DFT results

gas-phase reaction [Ti(SMe)4]2 → 2 Ti(SMe)4 | a collision-limit estimate on ωB97M(2)//PBE0-D3(BJ) (remark: not checked against measurements) | log10(k∞,max/s⁻¹) at 200 °C 6.0 | log10(k∞,max/s⁻¹) at 300 °C 8.6 | log10(k∞,max/s⁻¹) at 400 °C 10.4
hydroxylated α-Al2O3(0001) surface with 15.3 bridging OH groups per nm², C atom (in C8H8O2Ru; bonded to 2 H and 2 C; one of 2 alike) of the adsorbed product of the step Ru(chd)(CO)3 → Ru(chd)(CO)2* + CO (chd = 1,3-cyclohexadiene), adsorption density 0.73 nm⁻² | r²SCAN ΔSCF on r²SCAN+rVV10 geometries (remark: its lab check passed, but had no case like this; the product may have lower forms) | C 1s binding energy (referenced to the vacuum level of the adsorbate-free surface, calibrated to one measured line) 289.23 eV
anatase TiO2 with 2 Al for Ti and 2 Ta for Ti in 8 formula units, lowest arrangement found, stress-free, space group C222, the ideal anatase cell's axes a ≤ b, single domain at 0 K and fixed strain | DFT-PBEsol (remark: the same calculation in r2SCAN+rVV10 missed its lab check) | smallest principal component of the static permittivity tensor 20.1 | second-largest eigenvalue of the total (electronic + ionic) dielectric tensor 30.9 | max. principal static k-value 35.5
gas-phase reaction Ru(EtCp)(dmpd) + C6H5OH → Ru(OC6H5)(EtCp) + Hdmpd, second reactant: a molecular model of a phenolic hydroxyl; surface modeled: an oxidised carbon mask, or a resist; Hdmpd: 2,4-dimethyl-1,3-pentadiene, dmpd: 2,4-dimethylpentadienyl | transition-state theory with Eckart tunneling on PW6B95-D3(BJ)//ωB97X-D3(BJ) (remark: not checked against measurements; part of the path wasn't followed, so the barrier may be higher) | log10 k_HPL at 100 °C (k in cm³/molecule/s) -26.7 | log10 k_HPL at 200 °C (k in cm³/molecule/s) -24.2 | log10 k_HPL at 300 °C (k in cm³/molecule/s) -22.8 | log10 k_HPL at 400 °C (k in cm³/molecule/s) -21.8
cyclo[CH(SiCl3)CHCHCHCH]_ads → Cp_ads + SiCl3_ads on the Si-terminated (011) facet of RhSi (MnP prototype, cell axes b < a < c) | rev-vdW-DF2 | transition-state Si–C bond length for the bond being broken 2.59 Å | abs(ν_imag) at the TS, rigid slab 113 cm⁻¹ | net Bader charge on the adsorbate in the activated complex -1.24 e | ZPVE correction to the forward barrier height -0.10 eV
clean W(110), CF3COOH adsorbed, A = 1.13 nm², P = 10 Pa | transition-state theory on rev-vdW-DF2//r²SCAN+rVV10 (remark: this method missed its lab check on desorption) | lg θeq for molecular adsorption at 250 °C, with no reactions considered 0.0
Ge dangling bond (backed by two Si and one Ge) with added H near the interface of SiO2 on relaxed Si0.25Ge0.75(001), within Si0.25Ge0.75, 0.9 Å from interface no. 1 | hybrid DFT (HSE06) (remark: one site in one model) | net spin moment, q = 0 0.00 Bohr magnetons
aqueous half-reaction [Cu(NO3)2(H2O)4] + e⁻ ⇌ [Cu(NO3)2(H2O)2]⁻ + 2 H2O, ligand, in any protonation state: nitrate | PBE0-D3(BJ)/SMD//B3LYP-D4 with no outer waters and a literature proton hydration energy (remark: the same calculation in ωB97M-V/SMD missed its lab check; the method's mean absolute error on like measurements is 0.38 V) | standard half-cell reduction potential versus SHE 0.44 V
amorphous Si3N4 with 4.3 NH2 and 4.3 NH per nm², reaction [C11H19O2]* + Mo(CO)6 → [C11H19O2]Mo(CO)5* + CO at a full inhibitor layer of 2,2,6,6-tetramethyl-3,5-heptanedione (enol) (bound by Hthd + NH2* → C11H19O2* + NH3; 1.7 per nm²), 1.16 nm² cell, gas at 10 Pa | transition-state theory on ωB97M-V//r²SCAN+rVV10 (remark: not checked against measurements; its edge-sharing tetrahedra may be unusually reactive; one patch of a glass that a learned potential made; the slab has a lower form; with estimated vibrations) | Arrhenius activation energy at 250 °C, relative to the adsorbed state 1.96 eV | decadic logarithm of the rate coefficient in s⁻¹ for reaction out of the adsorbed state at 250 °C -6.7 | log10 kr (reverse reaction, kr in s⁻¹) at 250 °C 8.6 | base-10 logarithm of the reactive sticking coefficient, 250 °C -19.4
a-SiO2 (4.1 OH/nm²), reaction O-[C4H12NSi]* + Hf(MeCp)2Me2 → O-Hf(MeCp)2Me* + [C4H12NSi]Me (Hf(MeCp)2Me2 = dimethylbis(methylcyclopentadienyl)hafnium) at a full inhibitor layer of bis(dimethylamino)dimethylsilane (bound by SiMe2(NMe2)2 + H* → SiC4H12N* + C2H7N; 2.1 per nm²), A = 1.45 nm², P = 10 Pa | transition-state theory on rev-vdW-DF2//r²SCAN+rVV10 (remark: not checked against measurements; a higher saddle may lie on the way; from a constrained structure, not a true saddle; one patch of a glass that a learned potential made; the slab has a lower form; with estimated vibrations) | decadic logarithm of the rate coefficient in s⁻¹ for reaction out of the adsorbed state at 250 °C -14.9
wurtzite GaN with 41.7% In on the cation sublattice, 0 GPa, Ga28In20N48 quasirandom supercell, single configuration | hybrid DFT (HSE06) (remark: the same calculation in r2SCAN+rVV10 missed its lab check) | ε∞ (E ⊥ c) 5.73 | ε∞ (E ∥ c) 5.91
additional O atom in a-TiSi, avg. over cells, w/o ZPE | RPBE on rescaled r²SCAN geometries (remark: not checked against measurements; a site's energy may be too low, if the glass itself settled; a most stable site has a host atom moved to another place, and a lower one may have been missed; for H in metallic glasses such barriers are mostly above the measured ones; a learned potential made the glass) | activation energy of the diffusion coefficient 1.83 eV
neutral Ba atom interacting with a neutral Ir atom in vacuum, zero of energy at infinitely separated atoms, lowest electronic state obtained | scalar-relativistic PBE0 (remark: not checked against measurements; lacks spin-orbit coupling, which matters here) | pair potential V(r) at r = 1.2 Å 127.4 eV | pair potential V(r) at r = 1.3 Å 78.54 eV | pair potential V(r) at r = 1.4 Å 47.65 eV | pair potential V(r) at r = 1.5 Å 27.93 eV | pair potential V(r) at r = 1.6 Å 15.31 eV | pair potential V(r) at r = 1.8 Å 2.356 eV
B-Ta2O5 in C2/c, #15, antimony on the tantalum site | hybrid DFT (HSE06) (remark: a charge may not be stable; the carriers may be the host's own) | highest stable defect charge state 2 e
an O vacancy in amorphous In-Ga-Zn oxide (In:Ga:Zn = 2:1:1), 171-atom sample no. 1 | DD-PBE0 + transition-state theory with r²SCAN prefactors (remark: a learned potential made the glass; not checked against measurements; corrected for the glass's own relaxation) | Ea(D) of the defect (q = +2, 100–400 °C) 1.49 eV | log10 of the pre-exponential factor of the diffusion coefficient in cm²/s, q = +2, from 100 to 400 °C -0.4
2L HfSe2 (antiparallel, AbC CbA), biaxial strain of -2%, stacking sequence read from the bottom up, capital letters denote anions | rev-vdW-DF2 (remark: not checked against measurements; rough, as the gap is nearly or fully closed; sensitive to the choice of valence shells) | total energy relative to the AbC AcB stacking 67.61 meV per unit cell | interlayer spacing d (between the facing atomic planes) 3.605 Å
bare Ru(0001), surface Ru atom (bonded to 9 Ru, and to N of the adsorbate; 0.1 Å above the adsorbate-free surface's top heavy atom; one of 3 alike) beside adsorbed atomic N, coverage 0.99 per nm² | r²SCAN on r²SCAN+rVV10 geometries | Ru Bader charge (ground state) 0.23 e | final-state partial charge on Ru from Bader analysis, including the charge of the core hole -0.09 e
gas-phase reaction SiCl3N(C(CH3)(NCH(CH3)2))(CH(CH3)2) → SiCl3N(C(CH3)(NCH(CH3)2))(CHCH3) + CH3 | r²SCAN-D4//PBE0-D3(BJ) (remark: not checked against measurements) | molar reaction enthalpy at 298 K 276.8 kJ/mol
GaP, aluminum on the gallium site next to a missing gallium atom, at the global minimum of its migration energy profile | DFT-PBEsol (remark: a rival form or path lies close; not checked against measurements) | ΔV_rel (q = -3, EF = EV) -15.8 Å³ | relaxation volume (charge state -3, electron reservoir at the CBM) -5.6 Å³
inward hopping of B at the Si termination of TaSi2(10-12), 1.0 boron atoms nm⁻², surface to subsurface (depth ≤ 2.15 Å), most stable site in each region | BEEF-vdW + harmonic transition-state theory on rescaled rev-vdW-DF2 geometries and vibrations (remark: not checked against measurements) | decimal logarithm of the rate constant k in reciprocal seconds at 200 °C -0.7 | decimal logarithm of the rate constant k in reciprocal seconds at 300 °C 1.7 | decimal logarithm of the rate constant k in reciprocal seconds at 400 °C 3.4
TaTiN2 in I41/amd, #141, diffusion of interstitial cobalt, alloy with ordered site occupancies | HSE06 on r²SCAN geometries (remark: not checked against measurements; a hybrid on so coarse a k-mesh is unreliable in a metal) | activation energy for migration in the [010] direction 0.87 eV
clean Co(0001), reaction HfCl4 → HfCl3* + Cl* (dissociative adsorption), surface supercell of 0.84 nm² | transition-state theory on rev-vdW-DF2//r²SCAN+rVV10 (remark: r2SCAN+rVV10 missed its lab check on barriers) | log10(k/s⁻¹) from the adsorbed state at 100 °C 10.7 | log10(k/s⁻¹) from the adsorbed state at 200 °C 11.0 | log10(k/s⁻¹) from the adsorbed state at 300 °C 11.2 | log10(k/s⁻¹) from the adsorbed state at 400 °C 11.4
oxidative addition Co(CO)3(g) + NH3(g) → CoH(NH2)(CO)3(g) | transition-state theory with Eckart tunneling on r²SCAN-D4//ωB97X-D3(BJ) (remark: the same calculation in ωB97M-V missed its lab check on rates; may be far slower at low pressure) | log10 k_HPL at 100 °C (k in cm³/molecule/s) -21.2 | log10 k_HPL at 200 °C (k in cm³/molecule/s) -19.4 | log10 k_HPL at 300 °C (k in cm³/molecule/s) -18.2 | log10 k_HPL at 400 °C (k in cm³/molecule/s) -17.3
the gas-phase dissociative electron attachment e⁻ + GaH → Ga + H⁻ | PBE0-D3(BJ)//ωB97X-D3(BJ) (remark: not checked against measurements) | thermodynamic threshold (T = 0 K) 2.10 eV